Calculated properties

a (100)-oriented orthorhombic FeCoB2 surface (Pmn21) (7.5 Å film) was studied in PET-OMat-S (machine-learned potential), where its surface energy equals 3.0 J/m2.
An atomically thin sheet of monoclinic ordered W0.5Mo0.5Se1.5Te0.5 (C2/m) (2 layers) was studied in PBE+D3(BJ), where its cleavage energy equals 0.6 J/m2.
Within MACE-MPA-0 (machine-learned potential), orthorhombic TiSnGe4Si2O16 (Pmm2) is found to have a volume of 10 Å³/atom.
A platinum-for-copper substitution (Pt(Cu)) in tetragonal LaCu2Si2 (I4/mmm) (1 in 10) was studied in PBE, where its substitution energy equals -1.2 eV.
Within PBE, orthorhombic Si4CGe3 (Amm2) is found to have a density of states within about 0.4 eV of the Fermi level of 0.138 states/eV per atom.
The (100) surface plane of löllingite (FeAs2) (10.5 Å film) was studied in r2SCAN, where its mean distance to the nearest neighbour equals 2.309 Å, its distance between the film's outermost nuclei equals 9.809 Å and its shortest distance between two atoms equals 2.254 Å.
Within PBE, the (10-10) surface of CdSn2Te3 (P-3m1) (7.8 Å film) is found to have a surface energy of 0.2 J/m2.
a (100)-oriented monoclinic RuNiSi4 surface (C2/m) (18.8 Å film) was studied in MACE-MPA-0 (machine-learned potential), where its surface energy equals 1.2 J/m2.
A neutral Ge vacancy in Ge2CO2 (I-4m2) (25-atom cell, from the pure elements) was studied in PBE+D3 (remark: doubtful: it includes the strain energy of another functional's geometry), where its formation energy equals 7.9 eV.
Ta substituting for Zr (4-fold site) in Zr3GeO8 (I-42m) (1 in 6) was studied in r2SCAN, where its computed widest gap near the Fermi level equals 3.716 eV and its computed gap between filled and empty levels equals 0.352 eV.
The (11-20) surface of CuPt-ordered InGaSb2 (R3m) (11.2 Å film) was studied in SevenNet-l3i5 (machine-learned potential), where its surface energy equals 0.3 J/m2.
Within optB88-vdW, tetragonal Ti3NbN4 (I4/mmm) is found to have a density of states within about 0.2 eV of the Fermi level of 0.454 states/eV per atom.